When a freestanding (-111)-oriented monoclinic ZrO2 (P21/c) thin film with a thickness of 6 cation layers (bare, doped with 2 N for O and 1 O vacancy per 44 Å² cell, dopants in the second cation layer) is calculated with r²SCAN+rVV10 (remark: not checked against measurements; includes a move of the O vacancy to the surface), the nitrogen doping energy ΔE for film + NH3 → doped film + H2O is 2.766 eV per N and the doping-induced change in the vacuum level difference (dopant-side surface minus opposite surface) is -0.46 eV.
When a freestanding (001)-oriented monoclinic HfO2 (P21/c) thin film with a thickness of 6 cation layers (2×1 cell, bare, doped with 1 N for O and 1 F for O per 53 Å² cell, dopants in the middle layers) is calculated with one-shot HSE06 on r²SCAN+rVV10 orbitals and geometries (remark: not checked against measurements), the N substitution energy, HF and NH3 consumed and H2O produced is 1.870 eV per N.